Calculated properties

## C–C bond cleavage in C2* to give 2 C* on Mo(110)
rev-vdW-DF2 results
remark: not checked against measurements
reaction energy at infinite separation of the adsorbed species: 0.13 eV